Computed values

We ran DFT (r2SCAN) on a Si dangling bond (backed by three Si, a model of the Pb1 centre) with added H near the interface of Si4O5N2 on Si(001) (1.1 Å into the Si from interface 2) (remark: one site in one model; a lower structure may be missing; the same calculation in HSE06 missed its lab check) and found that its binding energy (positive = bound) relative to interstitial H located 5.5 Å into the Si, with the Fermi level at the Si valence band maximum is 1.92 eV, its H binding energy referenced to an interstitial site 5.5 Å inside the Si (Fermi level at the center of the Si bandgap, positive if favorable) is 2.30 eV and its energy released on capture of an interstitial H atom from 5.5 Å inside the Si (E_C − E_F = 0 in Si) is 2.37 eV.